formula; space group; theory; mass density [g/cc]; energy above the lowest-energy combination of other phases [meV atom⁻¹]; cohesive energy of the solid [eV atom⁻¹]
NaAu(SO4)2; P21/c; r²SCAN; 4.17; -27; 4.05